formula, case, functional, remark, result
"H₂O₂ on p(2×1)-O/Mo(110), 0.5 ML O in threefold hollows", "molecular adsorption, coverage 0.89 nm⁻²", r2SCAN+rVV10, "at best metastable, as a reacted form is lower in r2SCAN+rVV10", "distortion energy of the surface on adsorption 0.10 eV; ΔE_def of the adsorbate 0.05 eV; interaction energy (E_int) of the distorted fragments, adsorbate and surface -1.12 eV; ΔEc,nl on adsorption (nonlocal dispersion term) -0.25 eV; ΔZPE_ads 0.05 eV; top harmonic vibrational wavenumber of the adsorbate 3580 cm-1"
H-passivated Si(111) surface with one H per top-layer Si, "ordered monolayer of the alkyne C14H26 (Si-H* + R-C≡CH → Si-CH=CHR*, R = dodecyl), areal density 3.13 nm⁻², 2-molecule supercell", rev-vdW-DF2, -, total number of gauche linkages in the tails 0 per cell; mean number of adsorbate–substrate bonds 1 per molecule; mean bond length between adsorbate C and surface Si 1.87 angstrom
amorphous SiO₂ surface with OH at an areal density of 4.1 nm⁻², "surface O atom (bonded to Si, and to Hf of the adsorbate; 0.5 Å below the adsorbate-free surface's top heavy atom) beside the adsorbed product of the step (O)2HfCl2* + H2O → (O)2HfCl(OH)* + HCl (earlier: HfCl4 binds at O-H and loses Cl as HCl, then the grafted group loses Cl as HCl to another O-H), surface concentration Γ = 0.69 nm⁻²", r2SCAN on r2SCAN+rVV10 geometries, "one small patch, and a learned potential made the glass; the surface is metastable, as it has a lower form; the product may have lower forms", "O Bader charge (ground state) -1.43 e; QTAIM charge of O in the presence of the core hole, including the hole's charge -0.81 e"
substitutional Mg at a site 4.2 Å below the Ru(0001) surface, -, r2SCAN+rVV10 on rescaled rev-vdW-DF2 geometries, the same calculation in rev-vdW-DF2 missed its lab check on pure metals, "ΔE_sub (Mg from Mg(s), Ru to Ru(s)) 0.69 eV"